Calculated properties

Crystal; Space group; Theory; Complexity factor of the electrons in HSE06; Electron mass in HSE06, in the lightest direction [mₑ]; Electron mass in HSE06, in the heaviest direction [mₑ]; Least vertical distance from the electrons' band to the next, near its edge, in HSE06 [eV]; Assured complexity factor of the electrons in HSE06; Assured density-of-states mass of the electrons in HSE06 [mₑ]
Mg3Al2N4; C2/c; HSE06; 1; 0.29; 0.31; 1.48; 1; 0.29
Sr3(BO3)2; R-3c; HSE06; 1; 0.36; 0.56; 1.2; 1; 0.48
AlTaO4; C2/m; HSE06; 2.6; 0.61; 22.27; 0.39; 2.2; 2.04
SrAl2O4; P21; HSE06; 1; 0.43; 0.45; 2.03; 1; 0.43